tetragonal Co9 Fe1 V2 (space group P4/mmm) | r²SCAN | N_3d(EF) of V in states/(eV·V atom): 0.39 | N_3d(EF) of Fe in states/(eV·Fe atom): 0.34 | N_3d(EF) of Co in states/(eV·Co atom): 0.90
monoclinic As1 Pd3 Sb1 (space group C2/m) | r²SCAN | reflectance at 450 nm: 54 % | reflectance at 550 nm: 60 % | reflectance at 633 nm: 64 % | reflectance at 650 nm: 65 %